First-principles data

r²SCAN predicts that Li3Rh4H4 (P-6m2, #187) has a magnetic moment of 0.00 μB per atom.
r²SCAN gives BeInGaSe4 (I-4, #82) a magnetic moment of 0.00 μB per atom.
HSE gives RbYTe2 (P63/mmc) a magnetic moment of 0.00 μB per atom.
r²SCAN gives SrPd2Si2 (I4/mmm, #139) a magnetic moment of 0.00 μB per atom.
GGA-PBEsol predicts that MgHfIr2 (Fm-3m, #225) has a magnetic moment of 0.00 μB per atom.
r²SCAN gives NaLaCdO3 (Imm2, #44) a magnetic moment of 0.00 μB per atom.
optB86b-vdW predicts that beta-gallium oxyhydroxide (Pmn21, #31) has a magnetic moment of 0.00 μB per atom.
GGA-PBE gives ZrBe2Ge2 (I4/mmm, #139) a magnetic moment of 0.00 μB per atom.